Calculated properties

| Compound | Case | Method | Remark | ¹⁷O quadrupolar coupling constant C_Q [MHz] |
|---|---|---|---|---|
| In-Ga-Zn oxide (amorphous, 1:2:1 metal atomic ratio) | O atom (bonded to 1 In and 2 Ga; 3.95 Å from the defect) at an O vacancy holding two H (charge 0; as two H on metals; the missing O was bonded to 1 Ga and 3 Zn; nearest metals Zn at 1.7 Å, Zn at 1.9 Å, Zn at 1.9 Å, Ga at 2.4 Å and In at 3.5 Å) | HSE06 on r²SCAN geometries | such values missed their lab check; a learned potential made the glass; includes a lasting rearrangement of the glass | 6.34 |